We ran r2SCAN meta-GGA on CsRbLiDyBr6 [Pmmm] (remark: doubtful: it includes the strain energy of another functional's geometry) and found that its mixing enthalpy with respect to P4/mmm Rb2LiDyBr6 and P4/mmm Cs2LiDyBr6 is 0.226 meV/atom.